Computed values

- Co2CaB2N (space group I4/mmm): r2SCAN meta-GGA density of electronic states g(E) within roughly 0.4 eV on either side of the Fermi level 0.469 states/eV per atom, spin polarization P close to the Fermi level -58.83 %, largest on-site spin moment 0.675 μ_B
- HgZn2SeTe2 (space group P2): r2SCAN meta-GGA density of electronic states g(E) within roughly 0.4 eV on either side of the Fermi level 0.037 states/eV per atom, maximum zone-centre phonon frequency ω_max of the modelled cell 197.8 cm⁻¹
- La2Ni8AlSi (space group Immm): r2SCAN meta-GGA density of electronic states g(E) within roughly 0.4 eV on either side of the Fermi level 0.569 states/eV per atom
- In5Al3Pd4 (space group P-43m): GGA-PBEsol density of electronic states g(E) within roughly 0.4 eV on either side of the Fermi level 0.394 states/eV per atom, maximum zone-centre phonon frequency ω_max of the modelled cell 229.2 cm⁻¹, energy of mixing ΔE_mix (reference states: PdAl2 and PdIn2, both in space group Fm-3m) 51.31 meV/atom
- Al8CoTi2 (space group P4/mmm), on the lattice of Zr2CoAl8: HSE06 hybrid DFT density of electronic states g(E) within roughly 0.4 eV on either side of the Fermi level 0.368 states/eV per atom
- NbSSe (space group P3m1): AM05 density of electronic states g(E) within roughly 0.4 eV on either side of the Fermi level 0.720 states/eV per atom
- Mo5Ti (space group P2/m): r²SCAN+SOC density of electronic states g(E) within roughly 0.4 eV on either side of the Fermi level 0.497 states/eV per atom
- Ca2Co4B4ON (space group Cmmm), -1.2% uniaxial strain along [100]: r2SCAN meta-GGA density of electronic states g(E) within roughly 0.4 eV on either side of the Fermi level 0.496 states/eV per atom, strain energy per atom 1.496 meV/atom, uniaxial stress σ (positive in tension) -4.059 GPa